1. baddeleyite-type HfO₂, pair made of the copper interstitial and barium incorporated on the hafnium sublattice, global-minimum configuration found for each charge state: r²SCAN (remark: the supercell may bias an open shell's anisotropy; not checked against measurements) formation energy sensitivity to equibiaxial tensile strain in the (001) plane for the defect with charge 0, ∂E_form/∂ε -496 meV/%, strain derivative of the defect formation energy under uniaxial tension along [100], charge state 0 -247 meV/%
2. α-Al₂O₃ (R3̄c), vanadium incorporated on the aluminum sublattice, global-minimum configuration found for each charge state: DD-r²SCAN (remark: the supercell may bias an open shell's anisotropy; not checked against measurements) strain derivative of the defect formation energy, dE_f/dε, for biaxial tension in the (001) plane, q = +1, EF at the VBM 6 meV/%, strain derivative of the defect formation energy for uniaxial stress along [100] (tensile strain positive), charge state +1, EF at the VBM, minimum over defect orientations -12 meV/%, maximum strain derivative of the defect formation energy over orientations, uniaxial tension along [100], charge state +1, Fermi level at the VBM 21 meV/%
3. HfZrO4 (Pc), Ta on Hf's site next to Y on Zr's site, an ordered alloy, in its lowest form at each charge: HSE (remark: the supercell may bias an open shell's anisotropy; not checked against measurements) strain derivative of the defect formation energy, dE_f/dε, for biaxial tension in the (001) plane, q = -1, EF at the VBM -74 meV/%, rate of change of formation energy with axial tensile strain, stress applied along [100] only, charge -1, electron chemical potential at the valence band maximum 14 meV/%
4. MgO (Fm-3m), Re on Mg's site, in its lowest form at each charge: r²SCAN (remark: the supercell may bias an open shell's anisotropy; not checked against measurements) (dE_f/dε_∥)_min over orientations, (001) biaxial strain, tension positive, q = 0 -63 meV/%, maximum dE_f/dε over defect orientations for biaxial tensile strain in the (001) plane, charge state 0 -30 meV/%, strain sensitivity of the defect formation energy under [110] uniaxial tensile stress, signed minimum over orientations (q = 0) -30 meV/%, dE_f/dε for uniaxial stress ∥ [110] (ε > 0 in tension, q = 0, max. over orientations) -14 meV/%
5. low quartz (SiO₂), pair made of tin incorporated on the silicon sublattice and fluorine incorporated on the oxygen sublattice, global-minimum configuration found for each charge state: DD-r²SCAN (remark: the supercell may bias an open shell's anisotropy; not checked against measurements) formation energy sensitivity to equibiaxial tensile strain in the (001) plane for the defect with charge 0, ∂E_form/∂ε -130 meV/%, strain sensitivity of the defect formation energy under [100] uniaxial tensile stress, signed minimum over orientations (q = 0) -90 meV/%, dE_f/dε for uniaxial stress ∥ [100] (ε > 0 in tension, q = 0, max. over orientations) -29 meV/%
6. tetragonal rutile SnO₂, molybdenum incorporated on the tin sublattice, global-minimum configuration found for each charge state: HSE (remark: the supercell may bias an open shell's anisotropy; not checked against measurements) strain derivative of the defect formation energy, dE_f/dε, for biaxial tension in the (001) plane, q = +1, EF at the VBM 93 meV/%, rate of change of formation energy with axial tensile strain, stress applied along [100] only, charge +1, electron chemical potential at the valence band maximum 19 meV/%
7. sinoite (Si₂N₂O), pair made of an oxygen antisite on the nitrogen site and a nitrogen antisite on the oxygen site, global-minimum configuration found for each charge state: DD-r²SCAN (remark: the supercell may bias an open shell's anisotropy; not checked against measurements) strain derivative of the defect formation energy, dE_f/dε, for biaxial tension in the (001) plane, q = +1, EF at the VBM -2 meV/%, rate of change of formation energy with axial tensile strain, stress applied along [100] only, charge +1, electron chemical potential at the valence band maximum -9 meV/%
8. fluorite CaF₂, pair made of a fluorine self-interstitial and a calcium-site vacancy, global-minimum configuration found for each charge state: r²SCAN (remark: the supercell may bias an open shell's anisotropy; not checked against measurements) (dE_f/dε_∥)_min over orientations, (001) biaxial strain, tension positive, q = 0 -129 meV/%, maximum dE_f/dε over defect orientations for biaxial tensile strain in the (001) plane, charge state 0 -59 meV/%, strain sensitivity of the defect formation energy under [110] uniaxial tensile stress, signed minimum over orientations (q = 0) -54 meV/%, dE_f/dε for uniaxial stress ∥ [110] (ε > 0 in tension, q = 0, max. over orientations) 6 meV/%